DFT results

formula & space group & system & functional & remark & result \\
\hline
wurtzite AlN & - & Fe interstitial, defect charge +1, spin moment 3 μB, concentration 1·10²⁰ cm⁻³, neglecting scattering by free electrons and holes & r2SCAN + T-matrix and Boltzmann transport & this method missed its lab check on dopants that give free carriers; the defect's scattering is probably a little low; leaves out scattering by the defect's spin or reorientation & average phonon-defect scattering rate at 2 THz due to force-constant changes only 0.22 ns⁻¹; average phonon-defect scattering rate at 3 THz due to force-constant changes only 1.3 ns⁻¹; average phonon-defect scattering rate at 4 THz due to force-constant changes only 5.0 ns⁻¹; average phonon-defect scattering rate at 6 THz due to force-constant changes only 55 ns⁻¹; average phonon-defect scattering rate at 8 THz due to force-constant changes only 110 ns⁻¹; average phonon-defect scattering rate at 12 THz due to force-constant changes only 150 ns⁻¹ \\
Ga DB backed by three N atoms near the interface of SiO2 with the polar faces of Al0.25Ga0.75N & - & 0.6 Å into the Al0.25Ga0.75N from interface 1, the metal face, (0001), of Al0.25Ga0.75N against SiO2, total charge 0, reaction: Ga• + HF → Ga-F + H & LC-ωPBE & one path at one site in one model; the released atom ends up bonded, not free; an end point may not be fully relaxed; not checked against measurements & reaction energy from isolated reactants to isolated products -0.41 eV \\
amorphous HfO2 with 6.7×10¹⁴ OH/cm² & - & H2O adsorbed on a full inhibitor layer of benzenethiol (bound by PhSH + OH* → C6H5S* + H2O; 4.2 per nm²), supercell area of 1.19 nm² & transition-state theory on HSE06-D3(BJ)//r2SCAN+rVV10 & r2SCAN+rVV10 missed its lab check on layers' densities and losses; one patch of a glass that a learned potential made & molecular desorption activation energy from the local Arrhenius slope at 250 °C 0.89 eV; log10[k_des,mol (s⁻¹)] at 150 °C 5.9; log10[k_des,mol (s⁻¹)] at 250 °C 8.0; log10[k_des,mol (s⁻¹)] at 350 °C 9.3; log10[k_des,mol (s⁻¹)] at 450 °C 10.3 \\
a-InGaZnO4 & - & O atom (bonded to 1 In, 1 Ga and 1 Zn; 2.23 Å from the defect) at interstitial H (charge +1; as a hydroxyl; nearest metals Zn at 2.4 Å, Ga at 2.5 Å, In at 2.8 Å, In at 2.9 Å and Zn at 2.9 Å) & r2SCAN meta-GGA & such values missed their lab check; a learned potential made the glass; includes a lasting rearrangement of the glass & oxygen-17 quadrupolar coupling C_Q 5.22 MHz; EFG asymmetry parameter η 0.66 \\
unmodified tantalum (110) & - & ordered monolayer of the carboxylic acid C9H18O2 (R-COOH → RCOO* + ½ H2, R = octyl), packing density 4.35 molecules/nm², 1 per supercell & rev-vdW-DF2 & not checked against measurements; a carboxylate has bent over, and binds through its carbon too & average reaction energy per adsorbate (uncoated surface and gas as reference, negative = favourable) -3.91 eV; monolayer formation energy per unit area from the uncoated surface and the gas (negative if favourable) -17.0 eV/nm² \\
HNMe2 adsorbed on fluorinated anatase TiO2(101), with 5.2 terminal F and 5.2 bridging F per nm² & - & adsorbed without dissociation, 0.86/nm² & r2SCAN+rVV10 & - & closest bonding distance of adsorbate N to surface Ti 2.27 Å; largest Δr(C–N) upon adsorption 0.028 Å; largest Δr(C–H) upon adsorption -0.012 Å \\
YCo2B2 & I4/mmm & - & RPBE & not checked against measurements & squared Drude plasma frequency (ħω_p)² along a 14.0 eV²; squared Drude plasma frequency (ħω_p)² along c 25.1 eV² \\
breakdown of CNH already adsorbed on ruthenium (0001) into NH* and adsorbed C & - & - & harmonic transition-state theory on rev-vdW-DF2 & this method missed its lab check on barriers & log10(kf/s⁻¹) at 200 °C 3.0; log10(kf/s⁻¹) at 300 °C 4.7; log10(kf/s⁻¹) at 400 °C 5.9; lg(k_rev/s⁻¹) at 300 °C, site-normalised, unit coverages -3.4 \\